[HISS] (110) ScZrRuIn surface (P4mm), 11.4 Å film: calculated electronic band gap = 0.00 eV
[r2SCAN+rVV10] AlCl3 (R-3), two-dimensional (2D) nanosheet, 3 layers: ionization potential = 8.26 eV
[rMS-RPBEl] (100) LiMgBN2 surface (I-4m2), 11.3 Å film: ionization potential = 4.62 eV
[HISS] (11-20) ordered BaS0.25Se0.75 surface (R-3m), 11.5 Å film: calculated electronic band gap = 2.69 eV
[BEEF-vdW] (001) WNiSi surface (Pnma), 3.5 Å film: D(E) averaged from about 0.2 eV below to about 0.2 eV above EF = 0.734 states/eV per atom
[PET-OMAD-S (machine-learned potential)] Zr2CuZn6 (P-3m1): average volume per atom = 15.3 Å³/atom
[PBEsol] (100) Ag2In2Sn surface (P4/mbm), 8.2 Å film: vacuum work function = 4.32 eV
[r2SCAN+D3(BJ)] (100) Rb2CuAuCl6 surface (I4/mmm), 7.0 Å film: conduction band minimum below the vacuum level = 5.25 eV
[r2SCAN+D3(BJ)-ATM] AgZn4 (I4/mmm), neutral Zn vacancy (next to 12 Zn), 25-atom cell, Ag-rich (remark: doubtful): formation energy = 0.43 eV
[r2SCAN] ordered MoSTe0.5Se0.5 (Imm2): average volume per atom = 21.3 Å³/atom
[BEEF-vdW] (10-10) PtAg5 surface (P-62m), 4.3 Å film: D(E) averaged from about 0.2 eV below to about 0.2 eV above EF = 0.344 states/eV per atom
[vdW-DF3-opt1] (110) Zr4Al surface (I4/m), 19.8 Å film: D(E) averaged from about 0.2 eV below to about 0.2 eV above EF = 1.387 states/eV per atom